Simulation summary

- chlorine-passivated Si0.5Ge0.5(100)-(2×1) surface with a single Cl on every dimer atom, reaction B2H6 → B2H5* + H*, at a gas pressure of 10 Pa, in a 1.22 nm² simulation cell: transition-state theory on optB88-vdW//r²SCAN+rVV10 (remark: r2SCAN+rVV10 missed its lab check on sticking probabilities; a lower path may exist; one random arrangement of the alloy; with estimated vibrations) log10 of the surface reaction rate constant relative to the adsorbed state, k in s⁻¹, T = 250 °C -6.5
- a-SiO2 with an OH site density of 4.1 sites/nm², reaction O-H* + MoCl5 → O-MoCl4* + HCl at a full inhibitor layer of CF3COOH (bound by CF3COOH + OH* → C2O2F3* + H2O; 3.4 per nm²), at a gas pressure of 10 Pa, in a 1.45 nm² simulation cell: transition-state theory on optB88-vdW//r²SCAN+rVV10 (remark: not checked against measurements; a higher saddle may lie on the way; one patch of a glass that a learned potential made; the slab has a lower form; with estimated vibrations) log10 of the surface reaction rate constant relative to the adsorbed state, k in s⁻¹, T = 400 °C -4.7
- amorphous Si3N4 with 4.3 NH2 and 4.3 NH per nm², reaction N-H* + Mo(NMe2)4 → N-Mo(NMe2)3* + HNMe2 (Mo(NMe2)4 = tetrakis(dimethylamido)molybdenum) at a full inhibitor layer of acetylacetone (enol) (bound by Hacac + NH2* → C5H7O2* + NH3; 3.4 per nm²), 1.16 nm² cell, gas at 10 Pa: transition-state theory on HSE06-D3(BJ)//r²SCAN+rVV10 (remark: not checked against measurements; from a constrained structure, not a true saddle; its edge-sharing tetrahedra may be unusually reactive; its electronic state is in doubt; one patch of a glass that a learned potential made; the slab has a lower form; with estimated vibrations) log10 of the surface reaction rate constant relative to the adsorbed state, k in s⁻¹, T = 250 °C -59.5
- clean ruthenium (0001) surface, reaction Hf(MeCp)2Me(OMe) → Hf(MeCp)2(OMe)* + Me* (Hf(MeCp)2Me(OMe) = methoxo(methyl)bis(methylcyclopentadienyl)hafnium) at a full inhibitor layer of butanethiol (bound by BuSH → C4H9S* + ½ H2; 5.7 per nm²), less one molecule per cell,, at a gas pressure of 10 Pa, in a 1.57 nm² simulation cell: transition-state theory on optB88-vdW//r²SCAN+rVV10 (remark: not checked against measurements; from a constrained structure, not a true saddle; with estimated vibrations) log10 of the surface reaction rate constant relative to the adsorbed state, k in s⁻¹, T = 250 °C -13.6
- bare W(110), reaction [C4H9N]H* + HfCp(NMe2)3 → [C4H9N]Hf(C5H5)(NMe2)2* + HNMe2 (HfCp(NMe2)3 = (cyclopentadienyl)tris(dimethylamido)hafnium) at a full inhibitor layer of butylamine (bound by BuNH2 → C4H10N* + ½ H2; 6.1 per nm²), 1.48 nm² cell, gas at 10 Pa: transition-state theory on optB88-vdW//r²SCAN+rVV10 (remark: not checked against measurements; from a constrained structure, not a true saddle; with estimated vibrations) log10 of the surface reaction rate constant relative to the adsorbed state, k in s⁻¹, T = 250 °C -112.6
- a-HfO2 with an OH site density of 6.7 sites/nm², reaction [C4H10N]* + Hf(NMe2)4 → NMe2* + [C4H10N]Hf(NMe2)3 (Hf(NMe2)4 = tetrakis(dimethylamido)hafnium) at a full inhibitor layer of butylamine (bound by BuNH2 + OH* → C4H10N* + H2O; 4.2 per nm²), less one molecule per cell,, at a gas pressure of 10 Pa, in a 1.19 nm² simulation cell: transition-state theory on HSE06-D3(BJ)//r²SCAN+rVV10 (remark: not checked against measurements; from a constrained structure, not a true saddle; one patch of a glass that a learned potential made; the constraint may raise the top; the products lie above the transition state; with estimated vibrations) log10 of the surface reaction rate constant relative to the adsorbed state, k in s⁻¹, T = 250 °C -3.2
- a-Ta2O5 with an OH site density of 4.7 sites/nm², reaction O-[C3H9Si]* + HfCl4 → O-HfCl3* + [C3H9Si]Cl at a full inhibitor layer of (dimethylamino)trimethylsilane (bound by SiMe3(NMe2) + H* → SiC3H9* + C2H7N; 3.9 per nm²), less one molecule per cell,, at a gas pressure of 10 Pa, in a 1.27 nm² simulation cell: transition-state theory on ωB97M-V//r²SCAN+rVV10 (remark: not checked against measurements; one patch of a glass that a learned potential made; the slab has a lower form; with estimated vibrations) log10 of the surface reaction rate constant relative to the adsorbed state, k in s⁻¹, T = 250 °C -5.9
- a-Al2O3 with an OH site density of 7.2 sites/nm², reaction Mo(MeCp)(CO)2(NO) → Mo(MeCp)(CO)(NO)* + CO (Mo(MeCp)(CO)2(NO) = dicarbonyl(methylcyclopentadienyl)(nitrosyl)molybdenum) at a full inhibitor layer of aniline (bound by aniline + OH* → C6H6N* + H2O; 4.5 per nm²), at a gas pressure of 10 Pa, in a 1.11 nm² simulation cell: transition-state theory on ωB97M-V//r²SCAN+rVV10 (remark: not checked against measurements; a structure isn't fully relaxed; a surface atom is drawn up, over an unknown barrier; from a constrained structure, not a true saddle; one patch of a glass that a learned potential made; the slab has a lower form; with estimated vibrations) log10 of the surface reaction rate constant relative to the adsorbed state, k in s⁻¹, T = 250 °C -49.0